Calculated properties

clean Ru(0001), reaction ethanedithiol → C2H5S2* + H* (by S-H scission; ethanedithiol = 1,2-ethanedithiol), lateral cell area 1.01 nm², under 10 Pa of gas
functional: transition-state theory on r2SCAN+rVV10
remark: this method missed its lab check on sticking probabilities; an upper limit; no saddle was found
log10 of the reaction probability per collision (250 °C): 0.0